r2SCAN+SOC predicts that the (10-10) surface of YPtSn (P-62m) (6.4 Å film) (remark: doubtful: it includes the strain energy of another functional's geometry) has an E_surf of 1.38 J/m². r2SCAN+D3(BJ) predicts that the (100) surface of ScPdAuAg (I-4m2) (8.0 Å film) has an E_surf of 1.84 J/m². PBEsol predicts that a (100)-oriented tetragonal Sn2AgPdLa surface (#129) (6.8 Å thick) has an E_surf of 1.12 J/m². r2SCAN predicts that a (10-11)-oriented rhombohedral In3Ag3Mg surface (#148) (12.7 Å thick) has an E_surf of 0.79 J/m². PBEsol predicts that the (010) surface of Ti3Sn (Cmcm) (10.4 Å film) has an E_surf of 1.75 J/m². PET-MAD-S 1.6 (machine-learned potential) gives the (100) surface of CaAl2Se4 (I422) (7.4 Å film) an E_surf of 0.16 J/m². SevenNet-l3i5 (machine-learned potential) gives a (11-20)-oriented trigonal Al2In2N3P surface (#156) (8.5 Å thick) an E_surf of 0.45 J/m². HSE06 predicts that the (100) surface of CdHg2Zn2Se5 (Imm2) (4.2 Å film) has an E_surf of 0.19 J/m². PET-OMat-S (machine-learned potential) predicts that a (001)-oriented orthorhombic ZnNi4O5 surface (#71) (21.9 Å thick) (remark: not the ground state) has an E_surf of 1.95 J/m². r2SCAN+SOC gives a (100)-oriented tetragonal ordered Y2Si0.5Ge0.5S surface (#119) (14.1 Å thick) (remark: doubtful: it includes the strain energy of another functional's geometry) an E_surf of 0.79 J/m². PBEsol gives a (11-20)-oriented hexagonal Hf4C2SbAs surface (#187) (6.7 Å thick) an E_surf of 2.17 J/m². PBEsol gives a (11-20)-oriented hexagonal AlNb4C2As surface (#187) (8.0 Å thick) an E_surf of 2.67 J/m².